r2SCAN + SOC predicts that electron carriers in WCu₂O₄ (P-1) (remark: The undoped crystal's own electrons and holes change the coefficient by 10 μV/K or more up to 10¹⁸ per cm³ at 900 K, and the second set's often at heavier doping and lower temperature too. Those values hang on the gap, and on giving electrons and holes the same relaxation time. r2SCAN usually makes a gap too narrow. HSE06 gives these bands a gap of 2.29 eV) has a highest power factor over relaxation time (300 K) of 8.2 ×10¹⁰ W/(m K² s), a highest power factor over relaxation time (600 K) of 13 ×10¹⁰ W/(m K² s) and a highest power factor over relaxation time (900 K) of 14 ×10¹⁰ W/(m K² s).